Calculated properties

amorphous InGaZnO4, In atom (bonded to 5 O; 2.98 Å from the defect) at an O vacancy (charge +2; the missing O was bonded to 1 In, 1 Ga and 1 Zn; nearest metals In at 2.1 Å, Ga at 2.3 Å, Zn at 2.4 Å, In at 3.0 Å and In at 3.4 Å) / r2SCAN meta-GGA (remark: not checked against measurements; a learned potential made the glass; without the cell's charged background, about 0.2 eV higher per unit of positive charge; with the core hole its sign may differ) / In 1s binding energy shift in the initial-state approximation, relative to the In mean in the pristine film 0.60 eV / initial-state ΔBE(In 1s) vs. the same atom without the defect 0.21 eV
amorphous In-Ga-Zn oxide (In:Ga:Zn = 2:1:1), In atom (bonded to 5 O; 2.94 Å from the defect) at interstitial H (charge -1; as H on metal; nearest metals In at 1.8 Å, Zn at 2.0 Å, In at 2.8 Å, In at 2.9 Å and Ga at 2.9 Å) / r2SCAN meta-GGA (remark: not checked against measurements; a learned potential made the glass; usually not the lowest form at this charge; without the cell's charged background, about 0.2 eV higher per unit of positive charge; with the core hole its sign may differ) / In 1s binding energy shift in the initial-state approximation, relative to the In mean in the pristine film 0.10 eV / initial-state ΔBE(In 1s) vs. the same atom without the defect -0.19 eV